trigonal TiMoCN (space group P-3m1, no. 164), neutral vacant Ti site (next to 6 N), simulation box of 32 atoms / LDA / density of states within about 0.4 eV of the Fermi level: 0.416 states/eV per atom
hexagonal strontium hafnium arsenide SrHf3As4 (space group P63/mmc, no. 194) / rev-vdW-DF2 / density of states within about 0.4 eV of the Fermi level: 0.350 states/eV per atom
orthorhombic intermetallic TiNbWRu (space group Pmmm, no. 47), neutral Ti-on-Nb antisite defect, simulation box of 32 atoms / r2SCAN / density of states within about 0.4 eV of the Fermi level: 0.619 states/eV per atom
monoclinic intermetallic CrPt4Cu3 (space group C2/m, no. 12) / HSE12s / density of states within about 0.4 eV of the Fermi level: 0.320 states/eV per atom / largest spin moment on one atom: 3.394 μB
orthorhombic intermetallic Pt2CuAl (space group Pmmm, no. 47) / r2SCAN / density of states within about 0.4 eV of the Fermi level: 0.236 states/eV per atom
trigonal tantalum vanadium tungsten carbide Ta4V5WC5 (space group P3m1, no. 156) / SOGGA11 / density of states within about 0.4 eV of the Fermi level: 0.478 states/eV per atom
Ti2Pt (space group I4/mmm), Ag substituting for Pt, 1 in 9 / HSEsol / density of states within about 0.4 eV of the Fermi level: 0.435 states/eV per atom
Heusler VCo2Ga, Ir at the Co position, with 25% iridium / PBEsol+SOC / density of states within about 0.4 eV of the Fermi level: 0.753 states/eV per atom / net spin moment of the cell: 4.03 μB / largest spin moment on one atom: 1.166 μB / largest orbital moment on one atom, in size: 0.023 μB
Mg14CuBi (space group P-6m2) / AM05 / density of states within about 0.4 eV of the Fermi level: 0.425 states/eV per atom
V2GaC (space group P63/mmc), Y substituting for V, 25% Y / LDA (remark: doubtful: the average over energy may be far from the value at the Fermi level itself, and can even change the other way) / density of states within about 0.4 eV of the Fermi level: 0.589 states/eV per atom
YIrZn (space group Cmcm), Pd substituting for Ir, 1 in 12 / HSE06 / density of states within about 0.4 eV of the Fermi level: 0.384 states/eV per atom
A15 Nb3Te, Cl at the Te position, 1 out of 16 / r2SCAN / density of states within about 0.4 eV of the Fermi level: 0.512 states/eV per atom
orthorhombic intermetallic In5Al (space group Fmmm, no. 69), neutral vacant In site (10-fold site), simulation box of 24 atoms / LDA / density of states within about 0.4 eV of the Fermi level: 0.481 states/eV per atom
rhombohedral intermetallic NiAgAl3 (space group R3m, no. 160), neutral vacant Ni site, simulation box of 35 atoms / r2SCAN+rVV10 / density of states within about 0.4 eV of the Fermi level: 0.468 states/eV per atom
triclinic Pt2Pd4GeSi2 (space group P1, no. 1), Cu at the Pt position (3-fold site), 1 out of 6 / PBEsol / density of states within about 0.4 eV of the Fermi level: 0.178 states/eV per atom
tetragonal intermetallic Ba2Ag3ZnAl4 (space group P-4m2, no. 115), neutral Zn-on-Al antisite defect (site 3 of 3), simulation box of 30 atoms / HSE12s / density of states within about 0.4 eV of the Fermi level: 0.465 states/eV per atom